Calculated properties

HSE06 run on MnGa₂AlO₆ in P-1 finished: energy of formation = -2.23 eV per atom
r2SCAN+U run on Zn₃CoO₄ in Pmn2₁ finished: calculated least direct gap = 1.32 eV
r2SCAN+rVV10 run on Li2Mg(CO3)2·2H2O in P21/c finished: volume = 8.1 Å³ per atom
r2SCAN+rVV10 run on beta-germanium(IV) sulfide in P2₁/c, (001) slab finished: ionization potential = 6.74 eV
r2SCAN run on Ti₇Ga₂Sn₂B₈ in Pmn2₁, (010) slab finished: surface energy = 1.09 J/m²
r2SCAN+rVV10 run on Hf₃Ni₃As₄ in I-43d finished: shear modulus = 80 GPa, Young's modulus = 205 GPa
r2SCAN run on KSr₅Ni₈Zn₄Ge₇As₅ in P4mm finished: shear modulus = 25 GPa, Young's modulus = 66 GPa
r2SCAN run on Mo₆N₇ in Fm-3m finished: energy of formation = -0.45 eV per atom
RPBE run on BaCa2Ru2O7 in Cmc21, (100) surface finished: adsorption energy of H by RPBE = -0.34 eV, adsorption energy of OH by RPBE = 0.20 eV, adsorption energy of H less that of OH by RPBE = -0.54 eV
r2SCAN run on EuUS₂ in P4/nmm finished: energy of formation = -2.07 eV per atom
HSE06+D3 run on ErGeSe₃ in R-3, neutral selenium vacancy (V_Se) (remark: 4f moments left out) finished: change of the net moment by a vacancy = 0.00 μB
r2SCAN run on NaSrSmO₃ in Imm2, (010) slab finished: surface energy = 0.71 J/m²